First-principles data

[HSE06+D3(BJ)] HfS₂ (R-3m): theoretical lowest direct bandgap = 2.944 eV
[HISS] RbLiZnS₂ (C2/c), (100) in-plane biaxial strain of +3%: theoretical lowest direct bandgap = 4.075 eV
[r²SCAN+SOC] MgZnGeS4 (I-4), -1.2% uniaxial strain along [110]: theoretical lowest direct bandgap = 2.866 eV
[hybrid DFT (HSE06)] CsBaSrO₆I (R3): theoretical lowest direct bandgap = 4.165 eV
[MVS] Sr₂PtO₄ (Imma): theoretical lowest direct bandgap = 1.991 eV
[GW (G0W0 from HSE06)] GaAlS₂Se (Cm), uniaxial [010] strain of +1.2%: theoretical lowest direct bandgap = 3.672 eV
[hybrid DFT (HSE06)] RbAlTe₂ (I4/mcm), cell parameters taken from KAlTe₂: theoretical lowest direct bandgap = 2.721 eV
[hybrid DFT (HSE06)] CsAlSe₂ (C2/c): theoretical lowest direct bandgap = 3.794 eV
[DFT-PBEsol] RbScGeBr6 (P312): theoretical lowest direct bandgap = 2.735 eV
[DFT-PBEsol] SnSi₇ (Pmm2): theoretical lowest direct bandgap = 0.286 eV
[hybrid DFT (HSE06)] B₄P₂AsSb (Amm2), at a pressure of 5 GPa: theoretical lowest direct bandgap = 1.384 eV
[r²SCAN+D3(BJ)-ATM] KCuS (Cmcm): theoretical lowest direct bandgap = 2.005 eV
[GW (G0W0 from HSE06)] RbBaAs (P6₃/mmc): theoretical lowest direct bandgap = 1.612 eV
[hybrid DFT (HSE06)] Ba₂AuAs (Fm-3m): theoretical lowest direct bandgap = 1.246 eV
[mTASK] delafossite AgAlO₂ (R-3m), at a pressure of 6 GPa: theoretical lowest direct bandgap = 3.886 eV
[hybrid DFT (HSE06)] RbKMgH₄ (I4mm), at a pressure of 10 GPa: theoretical lowest direct bandgap = 4.931 eV
[DFT (r2SCAN)] Cs₂NaRhCl₆ (P-3m1): theoretical lowest direct bandgap = 2.161 eV
[hybrid DFT (HSE06)] Cd₄ZnS₅ (I-4m2): theoretical lowest direct bandgap = 2.268 eV
[DFT-PBEsol] Ga₂S₂Te (I4₁md), uniaxial [100] strain of +3%: theoretical lowest direct bandgap = 1.988 eV
[GW (G0W0 from r²SCAN)] ZnAlSbTe (R3m): theoretical lowest direct bandgap = 2.259 eV
[hybrid DFT (HSE06)] CdGeTeO₆ (P312): theoretical lowest direct bandgap = 4.363 eV
[TM] Cd₂Be₂SSe₃ (P3m1): theoretical lowest direct bandgap = 1.206 eV
[hybrid DFT (HSE06)] LiAlTe₂ (I-42d): theoretical lowest direct bandgap = 3.139 eV
[hybrid DFT (HSE06)] ScTaO4 (C2/c), -2.4% biaxial strain in the (001) plane: theoretical lowest direct bandgap = 5.554 eV, energy relative to the unstrained structure = 9.942 meV per atom, mean in-plane normal stress in the tension-positive convention = -6.462 GPa
[HISS+SOC] SrLa₂S₂F₄ (I4/mmm), (001) in-plane biaxial strain of +0.5%: theoretical lowest direct bandgap = 3.102 eV, energy relative to the unstrained structure = 0.453 meV per atom, mean in-plane normal stress in the tension-positive convention = 0.797 GPa
[hybrid DFT (HSE06)] NaLiS (P4/nmm): theoretical lowest direct bandgap = 4.217 eV
[RS-DDH] CsAu (Fm-3m): theoretical lowest direct bandgap = 3.409 eV
[evGW0@r²SCAN] GeSi₄ (C2/m): theoretical lowest direct bandgap = 1.465 eV
[DFT (LDA)] C₂H₆Zn (P2₁/c), at a pressure of 2 GPa: theoretical lowest direct bandgap = 4.293 eV
[AM05] GaAl₄P₅ (I-4): theoretical lowest direct bandgap = 1.999 eV
[SOGGA11-X] Ba₂GeO₄ (I4/mmm): theoretical lowest direct bandgap = 6.653 eV
[r²SCAN-L] KTlBa₂Br₆ (R3): theoretical lowest direct bandgap = 4.468 eV